According to HSE06, a (001)-oriented monoclinic ordered In0.5Ga0.5S surface in No. 15 (11.9 Å thick film) (remark: doubtful: it includes the strain energy of another functional's geometry) has a specific surface energy of 0.4 J/m2.

According to LDA, a (110)-oriented cubic RuPu surface in No. 221 (9.4 Å thick film) (remark: doubtful: it includes the strain energy of another functional's geometry) has a specific surface energy of 1.5 J/m2.

At the HSE06 level, the Bi_In defect (site 1 of 6) in triclinic Sn3Au5In6Ag in No. 1 (1-in-12 replacement) shows a ΔE_sub of 0.6 eV.

At the TM level, hexagonal InTi2N in No. 194 shows a DOS near EF (about ±0.4 eV) of 0.526 states/eV per atom.

At the HSE06 level, a (100)-oriented tetragonal NaK2SbO4 surface in No. 82 (6.1 Å thick film) shows an IP of 7.0 eV.

According to HSE06, a (110)-oriented tetragonal ordered Zr2.5Ti0.5Zn2 surface in No. 123 (9.2 Å thick film) (remark: doubtful: it includes the strain energy of another functional's geometry) has a specific surface energy of 1.8 J/m2.

According to r²SCAN, the Au_Ag defect in cubic AlAg2Y in No. 225 (1-in-32 replacement) has a ΔE_sub of -0.9 eV.

According to PET-MAD-S 1.6 (machine-learned potential), monoclinic AuAgCaGeS2Se2 in No. 5 (remark: doubtful: the cell and its end members may not have kept one structure) has an enthalpy of mixing ΔH_mix from the C2 end members CaAu2GeS2Se2 and CaAg2GeS2Se2 of 6.541 meV per atom.

According to SevenNet-l3i5+D3(BJ) (machine-learned potential), the V_O× defect (next to 2 Hf and 1 Ti) in orthorhombic NbHf2TiO8 in No. 65 (supercell size: 24 atoms, reference: pure elements) has a formation energy E_f of 6.6 eV.

According to PBEsol, trigonal Al3NiPt in No. 156 (remark: without LO-TO splitting) has an ω_max(Γ) of 386 1/cm.

At the HSE06 level, the V_In× defect in tetragonal InPd3Mg4 in No. 123 (supercell size: 32 atoms, reference: pure elements) (remark: doubtful: it includes the strain energy of another functional's geometry) shows a formation energy E_f of 0.4 eV.

According to LDA+SOC, tetragonal Cu4CsS3 in No. 123 has a DOS near EF (about ±0.4 eV) of 0.514 states/eV per atom.

At the r²SCAN level, a (110)-oriented tetragonal Co2Zr3Mg surface in No. 123 (6.5 Å thick film) shows a net spin moment of 0.2 μB per atom.

According to r²SCAN, the (110) surface of V4CrMn3 in P4/mmm (8.0 Å film) has a DOS near EF (about ±0.2 eV) of 0.896 states/eV per atom.

At the PBEsol level, rutile TiO2 in No. 136 shows an elastic modulus C44 of 120.5 GPa and a Poisson's ratio νH in the Hill approximation of 0.289. In the lab, TiO2 (P42/mnm) shows a C44 of 124 GPa (rutile, 298 K) and a Poisson's ratio of 0.28 (rutile).

According to PBEsol, a (010)-oriented monoclinic Tl2Ag2USe4 surface in No. 12 (4.2 Å thick film) has an average distance from each atom to its closest neighbor of 2.658 Å, a slab thickness between the outermost nuclei of 3.697 Å and a smallest interatomic separation of 2.549 Å.